r2SCAN+rVV10 gives a free-standing (110) film of 6 cation layers cut from tetragonal (P42/nmc) Hf0.5Zr0.5O2 (indexed on a 3.6 × 3.6 × 5.2 Å cell, Hf and Zr in alternate planes, with 1 × (O replaced by NH) on each face per 26 Å² cell) (remark: not checked against measurements; it may have no barrier to the lower form; only metastable) a surface relaxation of the metal-layer spacing d_1,2 compared with the bulk crystal (first layer outermost, mean of both surfaces) of 0.8 %, a surface relaxation of the metal-layer spacing d_2,3 compared with the bulk crystal (first layer outermost, mean of both surfaces) of 1.8 % and a surface relaxation of the metal-layer spacing d_3,4 compared with the bulk crystal (first layer outermost, mean of both surfaces) of 1.2 %. r2SCAN+rVV10 predicts that a slab model of the orthorhombic Pca21 ZrO2 (100) surface (free-standing, 4 cation layers) (polar c axis, bare surfaces) (remark: this method missed its lab check; it may have no barrier to the lower form; only metastable) has a Δd_1,2/d_bulk (cation layers counted from the higher-vacuum-level face) of -2.9 %, a Δd_2,3/d_bulk (cation layers counted from the higher-vacuum-level face) of 1.1 % and a Δd_3,4/d_bulk (cation layers counted from the higher-vacuum-level face) of 1.3 %. r2SCAN+rVV10 predicts that a slab model of the orthorhombic Pca21 HfO2 (111) surface (free-standing, 8 cation layers) (polar c axis, bare surfaces) (remark: this method missed its lab check) has an interlayer relaxation between cation layers 1 and 2 relative to the bulk (numbered from the positive polar surface) of 0.2 %, an interlayer relaxation between cation layers 2 and 3 relative to the bulk (numbered from the positive polar surface) of 0.6 %, an interlayer relaxation between cation layers 3 and 4 relative to the bulk (numbered from the positive polar surface) of 0.7 %, an interlayer relaxation between cation layers 4 and 5 relative to the bulk (numbered from the positive polar surface) of 0.7 %, an interlayer relaxation between cation layers 5 and 6 relative to the bulk (numbered from the positive polar surface) of 0.7 % and an interlayer relaxation between cation layers 6 and 7 relative to the bulk (numbered from the positive polar surface) of 0.6 %.